First-principles data

Formula  Space group  Theory  Lowest optical phonon at the zone centre (negative if imaginary) [cm⁻¹]
AlMoNbAg  P4mm  DFT-PBEsol  109.1